In3Rh3Nb3LiNa2 in Imm2, no. 44 by r²SCAN+SOC → excess enthalpy over a mechanical mixture of F-43m LiNbRhIn and F-43m NaNbRhIn 4.607 meV per atom